formula, space group, case, method, E_vac − EF [eV]
Ag₂Cu₃Al(1 1 0) surface, "P2/m, No. 10", 9.4 Å thick layer, DFT (PBEsol), 4.61
Fe2Pd6Ag, -, "(001) film, about 8 Å thick (on the ordered crystal's own axes)", PBEsol+SOC, 4.41